[B2GP-PLYP-D3(BJ)//ωB97X-D3(BJ)] SnHCl3 → SnCl3 + H (gas phase) (remark: not checked against measurements): bond dissociation energy (BDE) at 0 K = 2.84 eV
[PBE0-D3(BJ)//ωB97X-D3(BJ)] gas-phase dissociation Ti(OMe)4(OH2) → Ti(OMe)3(OH2) + OCH3 (remark: not checked against measurements): bond dissociation energy (BDE) at 0 K = 3.72 eV